Calculations on the Cl_O–Li_Ga pair in β-Ga2O3 (charge +1, spin 1, on the Ga site with 4 O at a mean 1.84 Å and the O site with 3 Ga at a mean 1.91 Å, about Cs symmetry) with DD-PBE0 on HSE06 geometries yield a net spin on all the Cl atoms of 0.02 electrons, a net spin on all the Ga atoms of -0.04 electrons, a net spin on all the Li atoms of -0.01 electrons and a net spin on all the O atoms of 2.03 electrons.
Calculations on the N_P–H_i pair in ZB InP (charge 0, spin 1/2, about C3v symmetry, nucleus: P with 4 In at 2.55 Å, 2.55 Å from the atom with the most spin, mean of 3 alike) with HSE06 hybrid DFT yield a net spin on the atom (in its Voronoi cell) of 0.062 electrons, a net s spin on the atom (in its PAW sphere) of 0.006 electrons, a net p spin on the atom (in its PAW sphere) of 0.026 electrons and a net d spin on the atom (in its PAW sphere) of 0.002 electrons.
With RPBE//r2SCAN+rVV10, we obtain for the reaction H2 → H* + H* (dissociative adsorption) on bare m-HfO2(-111) (1.31 nm² supercell) (remark: not checked against measurements) an adsorption energy before reaction (negative if bound) of 0.04 eV, a reaction energy (from the separated reactants to the product) of 0.54 eV and a reaction energy (from the separated reactants to the product, at the best site found) of 0.56 eV.
Calculations on aqueous acid attack by H3O⁺ on cluster-modeled Al2O3 (AlCl2(H2O)-OAl(OH)2(H2O)) with hydrolytic Al-O bond rupture (reactants plus 3 explicit H2O, etchant conc. 1 M, hydrolysis route) with B3LYP-D4/C-PCM (remark: this method missed its lab check; the metal has fewer neighbors than in many solids, so may react far more easily than its film; the metal may hold too few waters; ωB97M-V's barriers on metals are below measured ones; forms with a further bridge, which can be much lower, were left out) yield a Gibbs energy rise at 25 °C (between the two points that set ωB97M-V's barrier) of 28.7 kJ/mol.